Computed values

Formula	System	Method	Remark	Result
F-terminated monoclinic HfO₂(001) (7.6 bridging F/nm²)	surface O atom (bonded to 2 Hf, and to B of the adsorbate; 0.2 Å below the adsorbate-free surface's top heavy atom) beside intact adsorbed BF3, coverage = 0.95/nm2	r²SCAN ΔSCF on r²SCAN+rVV10 geometries	its lab check passed, but had no case like this; one of several forms of this termination; the surface is metastable, as it has a lower form	EB(O 1s) (adsorbate-free surface E_vac = 0, calibrated to one experimental line) 537.49 eV; O 1s CLS relative to the substrate component 1.06 eV; O 1s initial-state shift vs. the substrate line 0.22 eV; final-state contribution to the O 1s core-level shift relative to the substrate peak 0.84 eV
bixbyite (Ia-3) In₂O₃ with a hydroxylated (111) face carrying bridging OH at an areal density of 3.4 nm⁻²	O atom (bonded to H and C, and to In of the surface; donating an H bond to O) of intact adsorbed HCOOH, coverage = 0.56/nm2	HSE06 ΔSCF on r²SCAN+rVV10 geometries	at best metastable, as a reacted form is lower	EB(O 1s) (adsorbate-free surface E_vac = 0, calibrated to one experimental line) 536.45 eV; O 1s CLS relative to the substrate component 2.63 eV